Calculated properties

hafnium zirconium niobium nitride (Hf$_{2}$ZrNbN$_{4}$) (space group P4mm)
functional: DFT-PBEsol
volume: 11.3 Å³ per atom

CsVTe3 (space group C2221)
functional: vdW-DF-cx
remark: doubtful: it includes the strain energy of another functional's geometry
formation energy: -0.58 eV per atom

beryllium copper gallium sulfide (BeCuGaS$_{3}$) (space group Cm)
functional: DFT-HSE06
volume: 17.3 Å³ per atom

MgZr$_{3}$Zn$_{2}$NiAl$_{2}$ (space group Amm2)
functional: AM05
volume: 17.0 Å³ per atom

barium gallium telluride (Ba$_{2}$GaTe$_{4}$) (space group P2$_{1}$/m)
functional: PET-OMat-S (machine-learned potential)
bulk modulus: 24 GPa

Ba2CuO2F (space group R-3m)
functional: PET-OMAD-S (machine-learned potential)
lowest optical phonon at the zone centre (negative if imaginary): 45.57 cm⁻¹

Ti$_{4}$TaV$_{3}$Mn$_{2}$ intermetallic (space group Amm2), uniaxial ε_[100] = +3%, ε$_{⊥}$ = 0
functional: PET-OMAD-S (machine-learned potential)
remark: without LO-TO splitting
highest zone-center phonon frequency: 290 cm⁻¹

C15 TaV$_{2}$ (space group Fd$\bar{3}$m)
functional: TPSS
density of states within about 0.4 eV of the Fermi level: 1.363 states/eV per atom